SevenNet-l3i5+D3(BJ) (machine-learned potential) predicts that Zn3Be2S4Se in I-4m2 has an enthalpy of formation of -0.9 eV atom⁻¹.
WC predicts that In₄GaP₄Sb in Imm2, #44 has an enthalpy of formation of -0.2 eV atom⁻¹.